Simulation summary

reaction RhCp(CO)2* → Rh(CO)2* + (Cp)* on Rh(111) precovered with 1.3 (Cp) per nm², cell cross-section 1.57 nm^2 | harmonic transition-state theory on rev-vdW-DF2 (remark: this method missed its lab check on clean surfaces' barriers; DFT didn't follow the whole path; may be too fast, as any rise to the separated fragments isn't counted) | log₁₀ of the reaction probability per gas-surface collision at 300 °C, without blocking by the layer: 0.0